Calculations on monoclinic Be₂MgSe₃ in Cc, No. 9 with HSE06 yield a computed minimum direct band gap of 3.84 eV and a computed Eg (with SOC) of 3.41 eV. Calculations on tetragonal AlHg₂CuSe₄ in I4̄, No. 82 with r2SCAN yield a formation energy from the elements of -0.5 eV per atom. Calculations on interstitial H in OsTe2 in Pnnm with the study of a defect (r2SCAN, against HSE06's band edges) yield a ΔHf of the defect at EF = E_VBM + Eg/2 in its most favorable growth limit of 1.42 eV. With HSE06, we obtain for tetragonal GaInCuAgTe₄ in I4̄, No. 82 a computed minimum direct band gap of 1.09 eV and a computed Eg (with SOC) of 0.86 eV. Calculations on tetragonal Bi₂Ag₂Sr (112) in P4/nmm, No. 129 with r2SCAN+rVV10 yield a surface energy σ of 0.6 J m⁻². With r2SCAN, we obtain for a dilute Pt solute in V2C in P-3m1 an enthalpy of solution of Pt substituting for V of 1.18 eV, a ΔH_sol(Pt on V site) at saturation of 2.30 eV, a change in supercell volume on replacing one vanadium atom with platinum of 2.1 Å³ and a solute–vacancy binding energy of Pt substituting for V of 1.68 eV. Calculations on tetragonal ZnTi₄Ge₇ (116) in I4̄m2, No. 119 with LDA yield a surface energy σ of 1.5 J m⁻². With r2SCAN, we obtain for monoclinic Ga₂₄Ge₅SiO₄₈ (101) in P2/m, No. 10 a surface energy σ of 0.9 J m⁻². With an optimally tuned hybrid (PBE-based), we obtain for MgTiN2 in R-3m a computed Eg^dir − Eg (optimally tuned hybrid) of 1.20 eV, a short-range HFX fraction αSR (tuned) of 14.9 % and a Wannier spread Ω of the orbital used for tuning of 1.75 Å². Calculations on tetragonal TiHf₂Si₂ in P4/mbm, No. 127 with PBEsol yield an elastic shear modulus of 105 GPa and a Young's modulus E of 258 GPa. With r2SCAN+rVV10, we obtain for ScHf3N4 in Pm-3m a formation energy from the elements of -2.1 eV per atom. With r2SCAN+rVV10, we obtain for hexagonal RuV₃Ta₂ in P6₃/mmc, No. 194 an elastic shear modulus of 88 GPa and a Young's modulus E of 236 GPa.